hybrid DFT (HSE06) gives LiCu3Cl4 (I-42m) a ρ of 3.468 g/cm3, a ⟨dNN⟩ of 2.361 angstrom, a unit-cell parameter a of 5.456 angstrom, a c of 10.92 angstrom and a mean Cu–neighbor distance (4 nearest neighbors) of 2.359 angstrom. DFT (r2SCAN) predicts that triclinic CaLa2RhS2O4 (P-1, no. 2) has a ρ of 5.328 g/cm3, a ⟨dNN⟩ of 2.203 angstrom, a unit-cell parameter a of 5.716 angstrom, a lattice parameter b of 6.109 angstrom, a c of 6.113 angstrom and a mean nearest-neighbour distance of O of 2.029 angstrom. DFT (r2SCAN) predicts that Ag5AuIn4Sb4 (P-1) (remark: doubtful: the cells may differ in a second way, such as a distortion that only some of them made, so their differences needn't come from the stated change) has a ρ of 8.259 g/cm3, a unit-cell parameter a of 6.816 angstrom, a lattice parameter b of 6.881 angstrom and a c of 7.967 angstrom. DFT (r2SCAN) gives cubic La3CePt16In4 (P-43m, no. 215) a ρ of 15.17 g/cm3, a ⟨dNN⟩ of 2.838 angstrom, a unit-cell parameter a of 7.680 angstrom, a mean Ce–neighbor distance (16 nearest neighbors) of 3.191 angstrom and a mean La–neighbor distance (16 nearest neighbors) of 3.230 angstrom. r²SCAN+rVV10 predicts that monoclinic SnGeO2 (Pc, no. 7) has a ρ of 5.385 g/cm3, a ⟨dNN⟩ of 1.961 angstrom, a unit-cell parameter a of 4.893 angstrom, a lattice parameter b of 5.460 angstrom, a c of 5.157 angstrom and a lattice parameter β (conventional cell) of 91.49 °. DFT (r2SCAN) predicts that Sc3As2S (C2/c) has a ρ of 4.455 g/cm3, a ⟨dNN⟩ of 2.695 angstrom, a unit-cell parameter a of 6.618 angstrom, a lattice parameter b of 11.45 angstrom, a c of 6.612 angstrom and a lattice parameter β (conventional cell) of 109.5 °. DFT (r2SCAN) gives monoclinic HfNbCoGe2 (C2/m, no. 12) a ρ of 10.12 g/cm3, a ⟨dNN⟩ of 2.438 angstrom, a unit-cell parameter a of 9.473 angstrom, a lattice parameter b of 3.929 angstrom, a c of 9.452 angstrom and a lattice parameter β (conventional cell) of 117.5 °. hybrid DFT (HSE06) predicts that orthorhombic Ca3Mg5C16 (Fmmm, no. 69) has a ρ of 2.066 g/cm3, a ⟨dNN⟩ of 1.594 angstrom, a unit-cell parameter a of 10.30 angstrom, a lattice parameter b of 11.06 angstrom, a c of 12.26 angstrom and a mean Mg–neighbor distance (2 nearest neighbors) of 2.160 angstrom. r²SCAN+D3(BJ) predicts that monoclinic Bi2Te2Se (Cm, no. 8) has a ρ of 7.464 g/cm3, a ⟨dNN⟩ of 3.010 angstrom, a unit-cell parameter a of 21.28 angstrom, a lattice parameter b of 4.288 angstrom, a c of 7.391 angstrom and a lattice parameter β (conventional cell) of 97.11 °. Measurements on Bi2Te2Se (kawazulite, R-3m) find a density of 8.08 g/cm³ (calculated from X-ray cell). DFT (r2SCAN) gives orthorhombic PdPt5AlIn (Immm, no. 71) a ρ of 16.47 g/cm3, a ⟨dNN⟩ of 2.786 angstrom, a unit-cell parameter a of 5.573 angstrom, a lattice parameter b of 5.608 angstrom, a c of 7.897 angstrom and a mean Pd–neighbor distance (12 nearest neighbors) of 2.794 angstrom. DFT (r2SCAN) gives tetragonal CoPt2Rh12 (I4/m, no. 87) a ρ of 13.51 g/cm3, a ⟨dNN⟩ of 2.653 angstrom, a unit-cell parameter a of 6.018 angstrom, a c of 11.43 angstrom, a mean Pt–neighbor distance (12 nearest neighbors) of 2.708 angstrom and a mean Co–neighbor distance (12 nearest neighbors) of 2.664 angstrom. DFT (r2SCAN) gives triclinic Al4Ga2AsP5 (P1, no. 1) a ρ of 3.176 g/cm3, a ⟨dNN⟩ of 2.371 angstrom, a unit-cell parameter a of 6.717 angstrom, a lattice parameter b of 6.718 angstrom, a c of 7.470 angstrom and a mean Ga–neighbor distance (4 nearest neighbors) of 2.379 angstrom. HSE06+D3 predicts that TaV3Se10 (Pm) has a ρ of 4.384 g/cm3, a ⟨dNN⟩ of 2.270 angstrom, a lattice parameter b of 4.524 angstrom, a c of 14.67 angstrom, a lattice parameter β (conventional cell) of 89.84 ° and a mean V–neighbor distance (5 nearest neighbors) of 2.383 angstrom. DFT (r2SCAN) predicts that monoclinic HfTiZr2Ni2Si6 (Cm, no. 8) has a ρ of 6.153 g/cm3, a ⟨dNN⟩ of 2.569 angstrom, a unit-cell parameter a of 7.399 angstrom, a lattice parameter b of 7.297 angstrom, a c of 7.181 angstrom and a lattice parameter β (conventional cell) of 104.7 °. DFT (r2SCAN) predicts that orthorhombic GeSnC3 (Imm2, no. 44) has a ρ of 6.107 g/cm3, a ⟨dNN⟩ of 1.797 angstrom, a unit-cell parameter a of 3.199 angstrom, a lattice parameter b of 16.20 angstrom, a c of 4.773 angstrom and a mean Sn–neighbor distance (4 nearest neighbors) of 2.172 angstrom. hybrid DFT (HSE06) predicts that monoclinic BeCd3SeTe3 (Cm, no. 8) has a ρ of 5.563 g/cm3, a ⟨dNN⟩ of 2.576 angstrom, a unit-cell parameter a of 16.17 angstrom, a lattice parameter b of 4.390 angstrom, a c of 7.641 angstrom and a lattice parameter β (conventional cell) of 117.2 °. rVV10 gives monoclinic NbPtS4 (P2/m, no. 10) a ρ of 5.662 g/cm3, a ⟨dNN⟩ of 2.464 angstrom, a mean Pt–neighbor distance (6 nearest neighbors) of 2.461 angstrom and a mean Nb–neighbor distance (6 nearest neighbors) of 2.505 angstrom. DFT (r2SCAN) predicts that orthorhombic Ag7PdAl (Imm2, no. 44) has a ρ of 9.799 g/cm3, a ⟨dNN⟩ of 2.756 angstrom, a unit-cell parameter a of 4.152 angstrom, a lattice parameter b of 8.561 angstrom, a c of 8.472 angstrom and a mean Pd–neighbor distance (12 nearest neighbors) of 2.864 angstrom. DFT (r2SCAN) predicts that cubic Fe4Co8InGa3 (Pm-3m, no. 221) has a ρ of 8.944 g/cm3, a ⟨dNN⟩ of 2.454 angstrom, a unit-cell parameter a of 5.740 angstrom, a mean Ga–neighbor distance (8 nearest neighbors) of 2.465 angstrom and a mean In–neighbor distance (8 nearest neighbors) of 2.550 angstrom. DFT (r2SCAN) predicts that monoclinic Ca6Si2SO (C2/m, no. 12) has a ρ of 2.345 g/cm3, a ⟨dNN⟩ of 2.547 angstrom, a unit-cell parameter a of 12.07 angstrom, a lattice parameter b of 6.933 angstrom, a c of 7.047 angstrom and a lattice parameter β (conventional cell) of 124.1 °. DFT (r2SCAN) predicts that orthorhombic Ba2Sr2SeTe3 (Cmmm, no. 65) has a ρ of 4.827 g/cm3, a ⟨dNN⟩ of 3.364 angstrom, a unit-cell parameter a of 9.589 angstrom, a lattice parameter b of 13.66 angstrom, a c of 4.787 angstrom and a mean Ba–neighbor distance (6 nearest neighbors) of 3.398 angstrom. DFT (r2SCAN) predicts that orthorhombic Al5P4Sb (Imm2, no. 44) has a ρ of 2.868 g/cm3, a ⟨dNN⟩ of 2.397 angstrom, a unit-cell parameter a of 3.963 angstrom, a lattice parameter b of 19.86 angstrom, a c of 5.598 angstrom and a mean P–neighbor distance (4 nearest neighbors) of 2.388 angstrom. hybrid DFT (HSE06) gives triclinic InGa3Al4SbAs7 (P1, no. 1) a ρ of 4.612 g/cm3, a ⟨dNN⟩ of 2.478 angstrom, a unit-cell parameter a of 8.184 angstrom, a lattice parameter b of 8.185 angstrom, a c of 8.186 angstrom and a mean As–neighbor distance (4 nearest neighbors) of 2.495 angstrom. DFT (r2SCAN) gives orthorhombic SrLaPd2As2 (Imm2, no. 44) a ρ of 7.102 g/cm3, a ⟨dNN⟩ of 2.750 angstrom, a unit-cell parameter a of 4.335 angstrom, a lattice parameter b of 16.86 angstrom, a c of 7.542 angstrom and a mean La–neighbor distance (12 nearest neighbors) of 3.269 angstrom.